r2SCAN predicts that Zn2GeS4 in I-42m has a net moment of 0.00 μB/atom.